Computed values

| Compound | Space group | Method | Result |
|---|---|---|---|
| silver bismuth tungstate | #82 | r2SCAN+SOC | spin-orbit-induced spin splitting in the valence band 70 meV; VB spin-splitting coefficient α 0.19 eV Å; magnitude of the conduction-band spin splitting 260 meV |
| Na₃PdSc₃O₈ | #166 | r2SCAN+SOC | spin-orbit-induced spin splitting in the valence band 0.00 meV; VB spin-splitting coefficient α 0.00 eV Å; magnitude of the conduction-band spin splitting 0.00 meV; conduction-band spin-splitting coefficient α 0.00 eV Å |
| CsNa2GaF6 | R3 | r2SCAN+SOC | spin-orbit-induced spin splitting in the valence band 55 meV; VB spin-splitting coefficient α 0.29 eV Å; magnitude of the conduction-band spin splitting 0.00 meV |
| Li₄AlNbO₆ | #5 | r2SCAN+SOC | spin-orbit-induced spin splitting in the valence band 7 meV; magnitude of the conduction-band spin splitting 0.00 meV |
| K₄AgAt₃ | #65 | r2SCAN+SOC | spin-orbit-induced spin splitting in the valence band 0.00 meV; VB spin-splitting coefficient α 0.00 eV Å; magnitude of the conduction-band spin splitting 0.00 meV; conduction-band spin-splitting coefficient α 0.00 eV Å |
| K₂LiBP₂O₈ | #14 | r2SCAN+SOC | spin-orbit-induced spin splitting in the valence band 0.00 meV; VB spin-splitting coefficient α 0.00 eV Å; magnitude of the conduction-band spin splitting 0.00 meV; conduction-band spin-splitting coefficient α 0.00 eV Å |
| lanthanum hafnium oxynitride | #24 | r2SCAN+SOC | spin-orbit-induced spin splitting in the valence band 0.00 meV; magnitude of the conduction-band spin splitting 0.00 meV; conduction-band spin-splitting coefficient α 0.06 eV Å |
| PdSO4 | P42/m | r2SCAN+SOC | spin-orbit-induced spin splitting in the valence band 0.00 meV; VB spin-splitting coefficient α 0.00 eV Å; magnitude of the conduction-band spin splitting 0.00 meV; conduction-band spin-splitting coefficient α 0.00 eV Å |
| Mg(H2PO2)2·6H2O | P42/nmc | r2SCAN+SOC | spin-orbit-induced spin splitting in the valence band 0.00 meV; VB spin-splitting coefficient α 0.00 eV Å; magnitude of the conduction-band spin splitting 0.00 meV; conduction-band spin-splitting coefficient α 0.00 eV Å |
| LiAcCl₄ | #88 | r2SCAN+SOC | spin-orbit-induced spin splitting in the valence band 0.00 meV; VB spin-splitting coefficient α 0.00 eV Å; magnitude of the conduction-band spin splitting 0.00 meV; conduction-band spin-splitting coefficient α 0.00 eV Å |
| MgGa4S7 | Pmn21 | r2SCAN+SOC | spin-orbit-induced spin splitting in the valence band 10 meV; magnitude of the conduction-band spin splitting 0.00 meV |
| KMgSb | #129 | r2SCAN+SOC | spin-orbit-induced spin splitting in the valence band 0.00 meV; VB spin-splitting coefficient α 0.00 eV Å; magnitude of the conduction-band spin splitting 0.00 meV; conduction-band spin-splitting coefficient α 0.00 eV Å |
| C₄H₂Cl₂N₄O₃ | #14 | r2SCAN+SOC | spin-orbit-induced spin splitting in the valence band 0.00 meV; VB spin-splitting coefficient α 0.00 eV Å; magnitude of the conduction-band spin splitting 0.00 meV; conduction-band spin-splitting coefficient α 0.00 eV Å |
| Li2Ge2O5 | Ccc2 | r2SCAN+SOC | spin-orbit-induced spin splitting in the valence band 0.00 meV; magnitude of the conduction-band spin splitting 0.00 meV |
| C₁₀H₁₄Cu₂I₂N₄Se₂ | #14 | r2SCAN+SOC | spin-orbit-induced spin splitting in the valence band 0.00 meV; VB spin-splitting coefficient α 0.00 eV Å; magnitude of the conduction-band spin splitting 0.00 meV; conduction-band spin-splitting coefficient α 0.00 eV Å |
| ScNbNi2Sn2 | Pmn21 | r2SCAN+SOC | spin-orbit-induced spin splitting in the valence band 0.00 meV; VB spin-splitting coefficient α 0.12 eV Å; magnitude of the conduction-band spin splitting 6 meV; conduction-band spin-splitting coefficient α 0.21 eV Å |